reidite (ZrSiO4) in I41/a, +1.5% biaxial strain in the (110) plane by DFT (r2SCAN) -> calculated lowest direct bandgap 4.723 eV